formula & space group & case & functional & remark & me* [m0] \\
\hline
GaAlSb2 & I-42d, no. 122 & - & r2SCAN+D4 & - & 0.16 \\
Ba2PoMnO6 & Fm-3m, no. 225 & - & GGA-PBEsol & not the ground state & 0.33 \\
In4AlP4As & I-4m2, no. 119 & - & GGA-PBEsol & - & 0.07 \\
Cs3Ag3AsP & R3m, no. 160 & - & PBEsol+D3(BJ) & doubtful & 0.42 \\
Cu2MnSiS4 & I-42m & - & r2SCAN meta-GGA & - & 1.94 \\
chalcopyrite BeGeN2 & - & - & r2SCAN meta-GGA & - & 0.37 \\
La2GeI2 & P-3m1, no. 164 & 2D sheet, thickness of 2 layers & PBEsol+D3 & doubtful: the gap is so narrow that the bands may be inverted & 0.20 \\
SnGeSTe & Pm & - & rVV10 & - & 0.28 \\
Ba2BiNbO6 & C2/m, no. 12 & - & GGA-PBEsol & - & 0.48 \\
MgCd4S3Te2 & I-4m2, no. 119 & - & GGA-PBEsol & - & 0.11 \\
Mo4SeS2Te5 & Cm, no. 8 & - & rev-vdW-DF2 & doubtful & 0.60 \\
In2TeSe & P63mc & sheet, 1 layer & rev-vdW-DF2 & - & 0.17 \\
Li3Al2GaO6 & C2/m, no. 12 & - & AK13 & - & 0.69 \\
Al2S2Te & I41md & - & WC & - & 0.51 \\
TiSn3S3Se5 & Pm, no. 6 & - & r2SCAN+D3(BJ) & - & 0.61 \\
RbAlSe2 & C2/c, no. 15 & - & GGA-PBEsol & - & 0.25 \\
Na2TlPS4 & I-42m, no. 121 & - & GGA-PBEsol & doubtful & 1.12 \\
Cs2KRbTeSe5 & Cm, no. 8 & - & r2SCAN meta-GGA & - & 0.55 \\
Rb2CaZn2Se4 & C2/m, no. 12 & - & GGA-PBEsol & - & 0.21 \\
YAgOSe & R-3m, no. 166 & - & GGA-PBEsol & - & 0.29 \\
Ga2AlAs3 & P31m, no. 157 & - & GGA-PBEsol & - & 0.06 \\
CsYMnBr6 & P312, no. 149 & - & r2SCAN meta-GGA & doubtful & 3.22 \\
Li3Tl2Br5 & C2/m, no. 12 & - & GAM & - & 0.66 \\
FrNa2LiCu2P2 & C2/m, no. 12 & - & GGA-PBEsol & - & 0.24 \\
Na2CdSiSe4 & I-4 & - & rev-vdW-DF2 & - & 0.22 \\
Cd3ZnS3Te & R3m & - & TASK & - & 0.20 \\
KPtO6I & P312, no. 149 & - & r2SCAN meta-GGA & doubtful & 2.61 \\
In2Ga4Te3S3 & Cm, no. 8 & - & rVV10 & - & 0.16 \\
SrAu2SnS4 & I222 & - & MVS & - & 0.39 \\
Sr2Ca2Bi2S & I4/mmm, no. 139 & - & HSE06 hybrid DFT & - & 0.10 \\
ScBiS3 & P2_1/m, no. 11 & - & GGA-PBEsol & - & 0.71 \\
CaTlTeI & R3m, no. 160 & - & r2SCAN meta-GGA & - & 0.98 \\